Calculated properties

[r2SCAN molecular dynamics] bare Pt(111), one impact of a neutral 14.3 eV Xe atom, incident at 45° from the normal, on a line that passes 0.97 Å from Pt at the top and 1.34 Å from Pt at the top, slab at 0 K (remark: one trajectory, not a mean): kinetic energy of the atoms remaining in or on the target in the last MD frame (347 fs) = 2.84 eV, ΔE_pot at end of run (347 fs) = 2.40 eV, final energy loss to the surrounding solid through damping after 347 fs = 2.08 eV